DFT results

## In-Ga-Zn oxide (amorphous, 1:2:1 metal atomic ratio), O atom (bonded to 1 In and 2 Ga at 1.83 to 2.21 Å), quenched sample no. 5, free of defects
LAK on r²SCAN geometries results
remark: such values missed their lab check; a learned potential made the glass
C_Q(¹⁷O): 4.14 MHz